First-principles data

According to DFT-r2SCAN, Zr4PdPt (P4/mcc, tetragonal) has an unsigned quadrupole coupling constant (QCC) of Pd of 89.9 MHz and a highest zero-field quadrupole resonance frequency of the Pd nuclei of 27.0 MHz.
According to r2SCAN+U, LiCuMnCl4 (Imma, orthorhombic) has an unsigned quadrupole coupling constant (QCC) of Cu of 7.90 MHz, a highest zero-field quadrupole resonance frequency of the Cu nuclei of 4.22 MHz, a main component Vzz of the EFG tensor at Mn of -1.79 ×10²¹ V/m², an EFG asymmetry parameter η at the Mn site of 0.20, an unsigned quadrupole coupling constant (QCC) of Mn of 14.3 MHz and a highest zero-field quadrupole resonance frequency of the Mn nuclei of 4.24 MHz.
At the DFT-r2SCAN level, Ca3In2Ga2 (C2/m, monoclinic) shows an unsigned quadrupole coupling constant (QCC) of Ga of 21.5 MHz and a highest zero-field quadrupole resonance frequency of the Ga nuclei of 11.4 MHz.
According to r2SCAN+rVV10, C8H8BrNO2 (P21, monoclinic) has an unsigned quadrupole coupling constant (QCC) of Br of 554 MHz and a highest zero-field quadrupole resonance frequency of the Br nuclei of 277 MHz.